Computed values

r2SCAN+rVV10 run on La6EuOsBr12 in P-1 finished: V_zz at the Eu nucleus = -2.14 ×10²¹ V/m², quadrupole asymmetry parameter for europium = 0.64, Eu quadrupolar coupling constant C_Q (absolute value) = 46.8 MHz, highest nuclear quadrupole resonance frequency of europium = 13.2 MHz
r²SCAN run on rhombohedral InMg2Pd4Sb in R-3m, No. 166 finished: In quadrupolar coupling constant C_Q (absolute value) = 12.1 MHz, highest nuclear quadrupole resonance frequency of indium = 2.02 MHz, V_zz at the Sb nucleus = 0.82 ×10²¹ V/m², quadrupole asymmetry parameter for antimony = 0.00, Sb quadrupolar coupling constant C_Q (absolute value) = 10.8 MHz, highest nuclear quadrupole resonance frequency of antimony = 3.23 MHz
r2SCAN+U run on orthorhombic Cu3MgO4 in Pmm2, No. 25 finished: formation energy per atom = -1.33 eV per atom
r2SCAN+U+rVV10 run on monoclinic Cl6CsFeIn in C2, No. 5 finished: net spin moment = 0.44 μ_B/atom
r²SCAN run on orthorhombic CoSiV in Pnma, No. 62 finished: bulk elastic modulus = 194 GPa
r²SCAN run on orthorhombic Au2CaCuIn3Y2 in Amm2, No. 38 finished: In 5s orbital occupancy per atom = 1.3, E_F-referenced center of mass of the occupied In 5s partial DOS = -5.71 eV, In 5p orbital occupancy per atom = 2.5, E_F-referenced center of mass of the occupied In 5p partial DOS = -2.53 eV
r²SCAN run on Mg15In4Sn in P4/mmm finished: ε_1 at 633 nm = -26, imaginary permittivity ε″ at 633 nm = 21
r²SCAN run on orthorhombic CrZn3 in Cmcm, No. 63 finished: maximum integrated spin magnetization within an atomic sphere = 3.45 Bohr magnetons
r²SCAN run on tetragonal Hf2PdRuSb2 in I-42d, No. 122 finished: linear pressure coefficient of E_g = 7.1 meV/GPa, computed hydrostatic deformation potential of the gap (dE_g/dlnV) = -1.03 eV, computed change in the smallest direct energy gap per unit volumetric strain = -1.13 eV, bulk modulus of elasticity = 146 GPa
r²SCAN run on cubic GaRhScZn in F-43m, No. 216 finished: average volume per atom = 15.1 Å³/atom
r2SCAN+rVV10 run on rhombohedral GeSb3 in R-3m, No. 166 finished: bulk elastic modulus = 38 GPa
r²SCAN run on tetragonal F8HfLi2Na in I-4, No. 82 finished: formation energy per atom = -3.24 eV per atom